HfB₂ (P6/mmm, #191), chlorine trapped by the hafnium vacancy | r²SCAN (remark: not checked against measurements) | log10 of the vacancy concentration per host atom required to trap 50% of the Cl at 100 °C -103.7 | log10 of the vacancy concentration per host atom required to trap 50% of the Cl at 400 °C -58.0 | log10 of the vacancy concentration per host atom required to trap 50% of the Cl at 800 °C -36.8
Ni3Si (Pm-3m), Cl trapped at a vacancy of Si | PBEsol on rescaled r2SCAN geometries (remark: not checked against measurements; the small cell strains the interstitial, raising its energy) | log10 of the vacancy concentration per host atom required to trap 50% of the Cl at 100 °C -78.0 | log10 of the vacancy concentration per host atom required to trap 50% of the Cl at 400 °C -43.3 | log10 of the vacancy concentration per host atom required to trap 50% of the Cl at 800 °C -27.2
HfC (Fm3̄m, #225), chlorine trapped by the carbon vacancy | PBEsol on rescaled r2SCAN geometries (remark: not checked against measurements) | log10 of the vacancy concentration per host atom required to trap 50% of the Cl at 100 °C -68.4 | log10 of the vacancy concentration per host atom required to trap 50% of the Cl at 400 °C -37.4 | log10 of the vacancy concentration per host atom required to trap 50% of the Cl at 800 °C -23.0
IrO2 (P42/mnm), Cl trapped at a vacancy of Ir | r²SCAN (remark: not checked against measurements) | log10 of the vacancy concentration per host atom required to trap 50% of the Cl at 100 °C -52.9 | log10 of the vacancy concentration per host atom required to trap 50% of the Cl at 400 °C -29.3 | log10 of the vacancy concentration per host atom required to trap 50% of the Cl at 800 °C -18.3